Simulation summary

Q: What does optB88-vdW//r2SCAN+rVV10 give for the reaction [C2H6N]* + Hf(MeCp)2Me2 → Me* + [C2H6N]Hf(MeCp)2Me (Hf(MeCp)2Me2 = dimethylbis(methylcyclopentadienyl)hafnium) at a full inhibitor layer of bis(dimethylamino)dimethylsilane (bound by SiMe2(NMe2)2 → SiC4H12N* + C2H6N*; 1.3 per nm²) on bare W(110) (1.48 nm² cell) (remark: not checked against measurements)?
A: The reaction energy to the adsorbed products, relative to the separated reactants is -0.20 eV.

Q: What does optB88-vdW//r2SCAN+rVV10 give for the reaction [C4H9S]* + MoO2Cl2 → Cl* + [C4H9S]MoO2Cl at a full inhibitor layer of butanethiol (bound by BuSH + F* → C4H9S* + HF; 4.2 per nm²), less one molecule per cell, on a-HfO2 (F coverage: 6.7 nm⁻²) (slab cell with a surface area of 1.19 nm²) (remark: not checked against measurements; one patch of a glass that a learned potential made; other bonds change too; the slab has a lower form)?
A: The reaction energy to the adsorbed products, relative to the separated reactants is -0.86 eV and the energy of the separated products relative to the separated reactants is 0.45 eV.

Task: estimate the optB88-vdW//r2SCAN+rVV10 result for the reaction [C3H4F3S]* + MoCl5 → Cl* + [C3H4F3S]MoCl4 at a full inhibitor layer of CF3C2H4SH (bound by CF3C2H4SH → C3H4SF3* + ½ H2; 5.6 per nm²), less one molecule per cell, on bare TiN(100) (1.78 nm² cell) (remark: not checked against measurements; in the adsorbed product the ligand only bridges to the surface; other bonds change too).
Answer: reaction energy to the adsorbed products, relative to the separated reactants -1.36 eV

Task: estimate the r2SCAN+rVV10 result for the reaction Ru(tmm)(CO)3 → Ru(tmm)(CO)2* + CO* (Ru(tmm)(CO)3 = tricarbonyl(trimethylenemethane)ruthenium) at a full inhibitor layer of p-toluidine (bound by toluidine → C7H8N* + ½ H2; 1.9 per nm²), less one molecule per cell, on pristine Ru(0001) (slab cell with a surface area of 1.57 nm²) (remark: not checked against measurements).
Answer: reaction energy to the adsorbed products, relative to the separated reactants -4.04 eV

Task: estimate the RPBE//r2SCAN+rVV10 result for the reaction TiI4 → TiI3* + I* on pristine Cu(111) (slab cell with a surface area of 0.88 nm²) (remark: not checked against measurements).
Answer: reaction energy to the adsorbed products, relative to the separated reactants -0.23 eV

Task: estimate the r2SCAN+rVV10 result for the reaction O-[C10H23Si]* + MoO2Cl2 → O-MoOCl2(O[C10H23Si])* at a full inhibitor layer of (dimethylamino)dimethyl(octyl)silane (bound by SiMe2(nOct)(NMe2) + H* → SiC10H23* + C2H7N; 2.8 per nm²) on OH-terminated amorphous SiO2 (4.1 OH nm⁻²) (slab cell with a surface area of 1.45 nm²) (remark: not checked against measurements; one patch of a glass that a learned potential made; the slab has a lower form).
Answer: reaction energy to the adsorbed products, relative to the separated reactants -0.24 eV

Task: estimate the rev-vdW-DF2//r2SCAN+rVV10 result for the reaction O-H* + Ru(EtCp)2 → O-Ru(EtCp)* + EtCpH (Ru(EtCp)2 = bis(ethylcyclopentadienyl)ruthenium) at a full inhibitor layer of ethanol (bound by EtOH + OH* → C2H5O* + H2O; 3.4 per nm²), less one molecule per cell, on amorphous MoO3, OH coverage 4.1 nm⁻² (native MoOx model) (slab cell with a surface area of 1.46 nm²) (remark: not checked against measurements; one patch of a glass that a learned potential made).
Answer: reaction energy to the adsorbed products, relative to the separated reactants -0.72 eV

Task: estimate the HSE06-D3(BJ)//r2SCAN+rVV10 result for the reaction O-H* + HfCl4 → O-HfCl3* + HCl at a full inhibitor layer of aniline (bound by aniline + OH* → C6H6N* + H2O; 3.3 per nm²) on hydroxylated (0001) face of hexagonal La2O3 at an areal OH density of 10.0 nm⁻² (slab cell with a surface area of 1.20 nm²) (remark: not checked against measurements; the slab has a lower form; the surface has many forms, and lower ones may exist).
Answer: energy of the separated products relative to the separated reactants 0.80 eV

Q: What does rev-vdW-DF2//r2SCAN+rVV10 give for the reaction MoO2Cl2 → MoOCl2(H)* + O* (in which the surface's Si-Ge bond parts, with what it took from the surface in brackets, with further changes of bonds) on Si0.5Ge0.5(100) with OH on each dimer's Si and H on its Ge, on alternate sides of the row (slab cell with a surface area of 1.22 nm²) (remark: not checked against measurements; one random arrangement of the alloy; other bonds change too)?
A: The reaction energy to the adsorbed products, relative to the separated reactants is -1.35 eV.